Simulation summary

β-trisilicon tetranitride, Hf_Si-P_Si associate, charge -3, C1 symmetry by PBEsol at r2SCAN's lattice (remark: further local modes may be missing) -> average distance between the defect P atom and 2 neighboring N atoms 1.844 Å